First-principles data

zinc-blende InP (F-43m)
functional: DD-r²SCANH with spin-orbit coupling
lowest direct band-to-band transition energy minus band gap in DD-r2SCANH: 0.00 eV

Ba₂CdO₂S (R3m)
functional: DD-r²SCANH with spin-orbit coupling
lowest direct band-to-band transition energy minus band gap in DD-r2SCANH: 0.07 eV